Computed values

- CsGaOBr2 (Pbcm), temperature: 300: Boltzmann equation in PET-MAD, on a structure that the potential relaxed and DFT didn't Tr(κ_L)/3 at 300 K (BTE, ML interatomic potential) 0.77 W/mK, lattice thermal conductivity (LTC) along the highest-LTC direction, MLFF-based BTE, 300 K 1.42 W/mK, LTC in the most thermally resistive direction at 300 K from the phonon Boltzmann equation with MLIP force constants 0.42 W/mK, ratio of maximum to minimum directional lattice thermal conductivity at 300 K from the Boltzmann transport equation with a machine learning interatomic potential 3.36, average isotopically pure lattice thermal conductivity at 300 K (BTE, machine-learning potential) 0.78 W/mK, phonon ⟨Γ/ω⟩ at 300 K (MLIP, BTE) 3.4 %